| formula | system | theory | remark | Fermi level above the conduction band edge [eV] |
|---|---|---|---|---|
| N-substituted 4H-SiC (P63mc, 2.78% of C atoms replaced, dopant density 1.3×10²¹ cm⁻³) | charge-neutral periodic doping, hexagonal site bonded to 4 silicon atoms, cell fixed to the undoped r2SCAN lattice, dopant site symmetry 3m, no spin-orbit interaction | HSE06 on r2SCAN geometries | not checked against measurements; another form is close in energy, and other methods may prefer it | 0.324 |
| F-substituted SnO$_{2}$ (P42/mnm, O-site dopant fraction x = 2.08%, N_F = 1.1×10²¹ cm⁻³) | without spin-orbit coupling, periodic arrangement of neutral dopant atoms, undoped bulk r2SCAN cell dimensions | TASK on r2SCAN geometries | not checked against measurements | 1.190 |